Compound & Symmetry & Functional & Shear modulus (Hill average) [GPa] & Young's modulus (Hill average) [GPa] & Elastic constant C11 [GPa] & Elastic constant C12 [GPa] & Elastic constant C13 [GPa] & Elastic constant C33 [GPa] \\
\hline
RbAlSi & P6$_{3}$/mmc, hexagonal & PET-OMat-S+D3(BJ) (machine-learned potential) & 18.40 & 47.23 & 105.0 & 46.14 & 6.02 & 45.67 \\
SrSc$_{2}$ZrO$_{6}$ & P-3m1, trigonal & PET-OMat-S (machine-learned potential) & 49.88 & 133.5 & 192.7 & 99.47 & 107.3 & 230.7 \\